Computed values

tetragonal BaAl2SnO6 (P4/mmm); r2SCAN; volume per atom: 10.7 Å³/atom
orthorhombic CaLaCuS3 (Cmcm); r2SCAN; crystal density: 4.158 g/cc; mean NN distance: 2.518 Å; lattice constant a: 3.954 Å; b: 12.51 Å; cell length c: 10.93 Å; avg. NN distance at the La site (6 neighbors): 2.877 Å
tetragonal Mg4PtCu3 (P4/mmm); r2SCAN-L; formation energy per atom: -0.30 eV atom⁻¹
hexagonal ScPdGa (P-62m); LDA (remark: doubtful: it includes the strain energy of another functional's geometry); formation energy per atom: -0.89 eV atom⁻¹